| Crystal | Symmetry | Case | Functional | Remark | E_vac − E_VBM [eV] |
|---|---|---|---|---|---|
| Ge2 Se1 Te1(11-20) | R3m | 8.2-Å-thick slab | BLYP | - | 4.65 |
| As1 Cd1 Ga1 S1(11-20) | R3m | 16.2-Å-thick slab | DFT (PBEsol) | - | 5.34 |
| Cd2 O1 Se1(110) | I-42d | 7.9-Å-thick slab | DFT (PBEsol) | - | 5.67 |
| Br6 Li2 U1 | P-31c | free-standing 2D crystal, 1 monolayer | rVV10+SOC | not the ground state | 5.52 |
| Al1 As4 B3(11-20) | R3m | 7.0-Å-thick slab | HSE06 hybrid DFT | doubtful: this k-mesh is coarse for a metal | 5.58 |
| As4 Ga2 In3 P1(010) | Cm | 4.2-Å-thick slab | optPBE-vdW | - | 5.34 |
| Al1 Ga3 In4 S6 Se2 | - | free-standing 2D crystal | TPSS | - | 6.19 |
| Na1 O4 S1(001) | P-1 | 5.8-Å-thick slab | r2SCAN+D3(BJ) | - | 7.68 |
| Br6 Sn1 Zr1(11-20) | R-3 | 6.8-Å-thick slab | DFT (PBEsol) | - | 6.63 |
| Al4 As3 Ga1 P2(11-20) | R3m | 5.9-Å-thick slab | r2SCAN meta-GGA | - | 5.63 |
| Ba1 Cu2 Sb2 Se6(010) | P-1 | 20.4-Å-thick slab | HSE06 hybrid DFT | - | 5.81 |
| O4 Ti1 V1(110) | Pmma | 5.3-Å-thick slab | r2SCAN meta-GGA | - | 5.60 |